* tetragonal NbNa2Si4O11 (I4/m), (301) facet: r2SCAN γ_surf 1.2 J m-2
* tetragonal Pt3Ni5 (P4/mmm), (112) facet: r2SCAN γ_surf 1.8 J m-2
* monoclinic SnCdAg2Se4 (Pm), (001) facet: r²SCAN+rVV10 γ_surf 0.3 J m-2
* CdGeO3 ilmenite (R-3), (11-23) surface: r2SCAN γ_surf 0.9 J m-2
* triclinic Sn7Cs24As2Te23 (P1), (1-11) facet: r2SCAN γ_surf 0.2 J m-2
* tetragonal Ti2Sr3BaGe2O12 (P4/mmm), (101) facet, another cut: r2SCAN (remark: may be polar) γ_surf 1.4 J m-2
* triclinic K2N2O5 (P-1), (10-1) facet: r2SCAN γ_surf 0.1 J m-2
* MgTiVO4 (P4122), (101) surface: r²SCAN+U γ_surf 1.6 J m-2
* cubic Zn12Mg17 (I-43m), (110) facet: r2SCAN γ_surf 0.8 J m-2
* cubic GdKCs2H6 (Fm-3m), (110) facet: r2SCAN γ_surf 0.3 J m-2
* FeNiP6 (C2/m), (001) surface, no spin: r2SCAN γ_surf 1.3 J m-2
* hexagonal Ir3Ni (P6_3/mmc), (20-21) facet: r2SCAN γ_surf 2.5 J m-2
* triclinic Be2Hg16GdLiSe20 (P1), (1-11) facet: r²SCAN+rVV10 (remark: perhaps lowered by a distortion) γ_surf 0.4 J m-2
* trigonal TaGaBa2O6 (P-3m1), (11-20) facet: r2SCAN (remark: may be polar) γ_surf 2.1 J m-2
* monoclinic Rh3FeMg6B20 (Pm), (011) facet: r2SCAN γ_surf 1.8 J m-2
* MgZnBeTe3 (P1), (010) surface: r2SCAN γ_surf 0.3 J m-2
* monoclinic MgCu2Cs2I6 (P2_1/m), (103) facet: r²SCAN+rVV10 γ_surf 0.2 J m-2
* rhombohedral Al31ZnAs31Po (R3m), (11-20) facet: PBEsol γ_surf 0.8 J m-2
* V2Si2O8(OH)2·H2O (P-1), (111) surface: r²SCAN+U+rVV10 γ_surf 0.3 J m-2
* BaMgNi3O8 (R-3m), (0001) surface, no spin: r²SCAN+U (remark: may be polar) γ_surf 1.5 J m-2
* tetragonal CsScOCN2 (P4/nmm), (001) facet: r²SCAN+rVV10 γ_surf 0.2 J m-2
* TiNb3WOsB4 (Pm), (101) surface: r2SCAN γ_surf 3.4 J m-2
* orthorhombic CuPt2Sr3 (Pnma), (201) facet: r2SCAN γ_surf 0.7 J m-2
* cubic hafnium molybdate (P2_13), (110) facet: r2SCAN γ_surf 0.7 J m-2
* tetragonal SnIn2ZnSb4 (I-42m), (102) facet: r²SCAN+rVV10 γ_surf 0.6 J m-2
* trigonal Th5La7Cs4Ge10Se14 (P3m1), (0001) facet: r2SCAN γ_surf 0.0 J m-2
* Li4MgZn2S5 (P-4m2), (101) surface: r2SCAN γ_surf 0.6 J m-2
* tetragonal Cd4NiTi4 (I4/mmm), (001) facet: r2SCAN γ_surf 0.9 J m-2
* Mg2VB5 (Cmcm), (101) surface: r2SCAN γ_surf 2.0 J m-2
* CaCO3 (R3m), (11-20) surface: r2SCAN γ_surf 0.5 J m-2 [measured: CaCO3 (R-3c): surface energy 0.23 J/m² (single crystal, solid-vapour)]
* Bi12RhTa2ReO28 (P1), (01-1) surface: r2SCAN γ_surf 0.6 J m-2
* quaternary Heusler AlCoFeTi, (211) facet, no spin: r2SCAN (remark: may be polar) γ_surf 3.4 J m-2